formula & case & theory & remark & harmonic wavenumber [cm-1] \\
\hline
α-cristobalite SiO2(101) with 4.9 single silanols per nm² & band of the torsion of OH bonded to Si (one mode per cell) at the reacting site before the step Hf-O-H* + GaMe3 → Hf-O-GaMe2* + CH4 (earlier: HfCl4 binds at O-H and loses Cl as HCl, then H2O replaces the grafted group's Cl with OH, releasing HCl (three times)), 1.6 nm² cell & r2SCAN+rVV10 & such values missed their lab check in r2SCAN+rVV10 & 813 \\